Computed values

| compound | system | method | remark | per-cell infrared absorption intensity for light polarized normal to the surface [km/mol] |
|---|---|---|---|---|
| hydroxylated (101) face of α-cristobalite SiO2 with 4.9 OH nm⁻² present as single silanols | band of the Si-O stretch of OH bonded to Si (mixed with the motion of the slab's own bonds; bend of OH bonded to Si; 2 modes per cell) at the reacting site before the step O-SiMe3* + MgCp2 → O-Mg(C5H5)* + Si(C5H5)Me3 (earlier: SiMe3(NMe2) binds at O-H and loses NMe2 as HNMe2), 1.6 nm² cell | rev-vdW-DF2 | not checked against measurements | 2.6 |